Computed values

1. clean molybdenum (110) surface, inhibitor layer of benzoic acid (bound by PhCOOH → C7H5O2* + ½ H2), grafting density 0.7 molecules/nm², 1.54 nm² simulation cell: r2SCAN+rVV10 mean O–Mo bond distance between adsorbate and surface 2.02 angstrom, mean C–Mo bond distance between adsorbate and surface 2.49 angstrom, mean Bader charge summed over the atoms of a molecule's largest adsorbed fragment -1.99 e, change in the surface-normal dipole moment per cell compared with the uninhibited surface, positive if its positive end is on the vacuum side 0.27 e Å
2. model native oxide of Mo: a-MoO3, 4.1 OH nm⁻², inhibitor layer of acetic acid (bound by AcOH + OH* → C2H3O2* + H2O), grafting density 0.7 molecules/nm², 1.46 nm² simulation cell: r2SCAN+rVV10 (remark: one patch of a glass that a learned potential made) mean O–Mo bond distance between adsorbate and surface 2.21 angstrom, mean Bader charge summed over the atoms of a molecule's largest adsorbed fragment -0.60 e, change in the surface-normal dipole moment per cell compared with the uninhibited surface, positive if its positive end is on the vacuum side 0.33 e Å